r2SCAN+rVV10 gives Y2C electride [R-3m] a unscreened plasma energy of free electrons of 2.50 eV, a least unscreened plasma energy over polarisations of 1.73 eV, a lowest plasmon of 8.51 eV, a sunlight absorbed by an opaque piece of 62 %, a daylight through a 10 nm film of 46 % and a width of hyperbolic range of 0.00 eV.
r2SCAN gives HfNi4P2 [P42/mnm] a unscreened plasma energy of free electrons of 3.43 eV, a least unscreened plasma energy over polarisations of 3.32 eV, a plasmonic quality −ε1/ε2 at 633 nm of 0.18, a sunlight absorbed by an opaque piece of 44 %, a daylight through a 10 nm film of 37 % and a mean interband ε2 from 800 to 2500 nm of 40.